zinc blende GaN, uniaxial ε_[110] = -2.4%, ε⊥ = 0 by HSE06@PBE → theoretical energy gap 3.09 eV; vs lab value: unstrained GaN (zincblende, F-43m): band gap = 3.23 eV (298 K)
tetragonal Pd₈TeS (P-4), shear strain of +1.5% between the [110] and [001] directions by TM → theoretical energy gap 0.00 eV
cubic MoRuCo₄ (F-43m) by PET-OMat-S (machine-learned potential) → wavenumber of the lowest-lying optical phonon at the Brillouin zone centre (negative if imaginary) 75.55 cm⁻¹
trigonal InGa₃Al₄N₈ (P3m1), +0.75% uniaxial deformation along [0001] by HSE → lattice constant a 3.174 Å, lattice constant c 20.88 Å, theoretical density 4.958 g/cm3, average nearest-neighbor distance 1.919 Å, shortest Al–neighbor distance in the first coordination shell 1.874 Å, maximum first-shell Al–neighbour separation r_max 1.923 Å
CaNi4O8 (R-3m) by GGA-PBEsol → DOS within ~0.4 eV of EF 0.627 states/eV per atom, DOS spin polarization near EF 34.06 %, largest atomic spin magnetic moment 1.157 μB
monoclinic Y₄CoCuPd (P2/m) by HSE → DOS within ~0.4 eV of EF 0.577 states/eV per atom
Ti5Pt3Ni2Ge5 (C2), at 10 GPa by SOGGA → theoretical energy gap 0.71 eV
VAu2 (Cmcm), -1% biaxial strain in the (001) plane by HSE → DOS within ~0.4 eV of EF 0.308 states/eV per atom, largest atomic spin magnetic moment 2.375 μB
RaIrPdSe6 (P-6m2) by PET-MAD-S 1.6 (machine-learned potential) (remark: doubtful: it relaxed to a cell whose proportions differ from the given one's by over 8%; without LO-TO splitting) → highest-frequency Γ mode without LO–TO splitting 232 cm⁻¹
orthorhombic AgScInAl (Pmmm), -0.75% uniaxial deformation along [010] by GGA-PBEsol → volume per atom 18.8 Å³ per atom
trigonal MnTiSb₂ (P-3m1), in the unit cell of MnHfSb₂ by TASK → DOS within ~0.2 eV of EF 0.386 states/eV per atom, mean carrier speed at the Fermi energy 2.909 10⁵ m/s, DOS spin polarization near EF 59.98 %, largest atomic spin magnetic moment 4.269 μB
tetragonal AgMn₂GaTe₄ (I-42m) by MACE-MPA-0 (machine-learned potential) (remark: not the ground state) → bulk modulus 38 GPa
rhombohedral Sc₄CoPd₂Zn (R-3m) by DFT-LDA (remark: doubtful: it includes the strain energy of another functional's geometry) → formation enthalpy -0.63 eV/atom
orthorhombic SrPbGeSe₄ (Ama2) by r2SCAN+rVV10 → theoretical minimum direct band gap 1.917 eV
TiGeO4 (I-4m2) by r²SCAN → elastic constant C33 264.1 GPa, elastic constant C44 65.68 GPa, νH 0.334, longitudinal acoustic velocity (polycrystalline average) 8.114 km s⁻¹, speed of sound (shear waves, polycrystal) 4.053 km s⁻¹, elastic Debye temperature θD 609.2 K
tetragonal IrPtPdSi₃ (P4mm), at 20 gigapascals by r²SCAN → DOS within ~0.2 eV of EF 0.495 states/eV per atom
tetragonal Zn₂STe (I-42d) by r²SCAN → theoretical energy gap 2.01 eV; vs lab value: ZnS0.5Te0.5 (alloy): band gap = 2.36 eV
cubic Sc₃InN₄ (Pm-3m), biaxially strained by +1% in the (001) plane by GGA-PBEsol (remark: without LO-TO splitting) → highest-frequency Γ mode without LO–TO splitting 541 cm⁻¹
tetragonal AgCu₂SbSe₄ (I-42m) by HSE (remark: without LO-TO splitting) → highest-frequency Γ mode without LO–TO splitting 240 cm⁻¹
tetragonal ZnGaAlS₄ (I-4) by r2SCAN+rVV10 → hole effective mass (harmonic mean over directions) 0.556 m_0
trigonal MgBeZn₂Te₄ (P3m1) by r²SCAN → volume per atom 28.3 Å³ per atom
monoclinic C₂₄H₁₄N₂O₂S₂ (P2₁/c) by mBEEF (remark: doubtful: it includes the strain energy of another functional's geometry) → formation enthalpy -0.10 eV/atom
hexagonal YCo₅ (P6/mmm) by GGA-PBEsol → DOS within ~0.2 eV of EF 1.572 states/eV per atom, DOS spin polarization near EF -76.80 %, largest atomic spin magnetic moment 1.460 μB; vs lab value: ordered moment = 1.77 μB (CaCu5 type, for Co, 2c site, neutron diffraction)
Zr2MnFeIr2Al2 (P-4m2) by rVV10 → elastic constant C13 136.6 GPa, elastic constant C33 279.9 GPa, elastic constant C44 91.56 GPa, largest atomic spin magnetic moment 1.028 μB, magnetocrystalline anisotropy energy (positive for an easy axis) -0.041 meV atom⁻¹, MAE per unit volume (positive for easy-axis anisotropy) -0.425 MJ/m³
tetragonal PdAgGa₂ (P4/mmm) by HSE → DOS within ~0.2 eV of EF 0.232 states/eV per atom
trigonal HfPd₂O₆ (P-31m) by r²SCAN → effective mass of electrons 0.60 m_0
triclinic CdHgGe₂P₃As (P1), in the unit cell of ZnHgGe₂P₃As by HSE → theoretical energy gap 1.42 eV
Ti2SnS3Se3 (P3m1) by HSE (remark: doubtful) → theoretical energy gap 0.23 eV
orthorhombic Na₃TaSe₃Te (Cmc2₁) by DFT-LDA → effective mass of electrons 0.98 m_0
hexagonal W₂ReS₆ (P-6m2) by r2SCAN+D3(BJ) → DOS within ~0.2 eV of EF 0.400 states/eV per atom
monoclinic AuCoS₂ (P2/c) by GGA-PBEsol (remark: without LO-TO splitting) → highest-frequency Γ mode without LO–TO splitting 410 cm⁻¹
Ba4CoNi3Ga8 (Cm) by DFT-LDA → DOS within ~0.4 eV of EF 0.645 states/eV per atom